SrPbZrSnO6 (#82)
functional: WC
remark: doubtful: it includes the strain energy of another functional's geometry
formation energy from the elements: -2.4 eV per atom

Pb2SnS2Se (P3m1)
functional: revPBE
formation energy from the elements: -0.5 eV per atom

rutile TiO2 (P42/mnm)
functional: PBE0
theoretical lowest direct band-gap energy E_dir: 4.076 eV
measured: smallest direct gap 3.2 eV (rutile)

MoTiN2 (#123), pressure: 2.5 GPa
functional: PET-MAD-S 1.6 (machine-learned potential)
volume per atom: 10 Å3/atom